formula & space group & lab value & method & B0 [GPa] \\
\hline
ZnSc2O2 & I4/mmm & - & DFT (r2SCAN) & 96 \\
Cs2Mo3O10 & C2/c & - & DFT (r2SCAN) & 21 \\
Cu2GeSeS2 & Cc & - & DFT (r2SCAN) & 77 \\
Co1 Ge3 Sc3 & C2/m & - & DFT (r2SCAN) & 106 \\
Cu1 Mn1 O6 Sr3 & C2/c & - & r²SCAN+U & 112 \\
GdFeO3 & Pnma & bulk modulus = 182 GPa (GdFeO3-type perovskite, isothermal, from high-pressure compression) & r²SCAN+U & 191 \\
Au4 Cd5 Rb2 & Fmmm & - & DFT (r2SCAN) & 31 \\
Ba2 O6 Th1 Ti1 & P4/mmm & - & DFT (r2SCAN) & 142 \\
Al1 Lu3 O6 & Cmc2_1 & - & r²SCAN+rVV10 & 170 \\
ZrMoN2 & Pnma & - & DFT (r2SCAN) & 291 \\
Ca3Bi2V3O14 & P-1 & - & DFT (r2SCAN) & 67 \\
Mg3 N2 & Pn-3m & - & DFT (r2SCAN) & 113 \\
C15 MgCu2 & - & bulk modulus = 89.4 GPa (Voigt average from measured stiffnesses) & r²SCAN+rVV10 & 107 \\
Sc2Ir3Ga9 & Cmcm & - & DFT (r2SCAN) & 146 \\
Ga3 Mg5 Rb2 & I4/mmm & - & DFT (r2SCAN) & 20 \\
Mg(SH)Cl & P63mc & - & r²SCAN+rVV10 & 25 \\